Simulation summary

Within transition-state theory on r2SCAN+rVV10 with PBEsol's prefactor, a single Rh atom adsorbed at the B step edge (triangular microfacet) of Pt(111) (remark: this method missed its lab check on barriers; functionals disagree on its spin; the slab's magnetism may be an artefact; the prefactor is assumed, and may be tenfold off) is found to have a kex,down per path (T = 25 °C) of 14000 s⁻¹, a kex,down per path (T = 100 °C) of 660000 s⁻¹, a kex,down per path (T = 250 °C) of 5.1e+07 s⁻¹ and a kex,down per path (T = 400 °C) of 5.7e+08 s⁻¹.